HSE06 at r²SCAN's lattice run on β-Ga2O3 (C2/m), Mg-for-Ga substitution adjacent to a N-for-O substitution (Mg_Ga–N_O), net charge +3, Ga and O sites with coordination numbers 6 and 3 respectively, defect symmetry C1 finished: average distance between the defect N atom and 2 neighboring O atoms = 1.334 Å
RPBE at r²SCAN's lattice run on rhombohedral LaAlO3, N-for-O substitution adjacent to a Sr-for-La substitution (N_O–Sr_La), charge state +2, C1 symmetry finished: average distance between the defect N atom and 2 neighboring O atoms = 1.499 Å
PBEsol at r²SCAN's lattice run on m-ZrO2, N-for-O substitution adjacent to a Ti-for-Zr substitution (N_O–Ti_Zr), q = +3, 3-coordinate O site, point group C1 finished: average distance between the defect N atom and 2 neighboring O atoms = 1.435 Å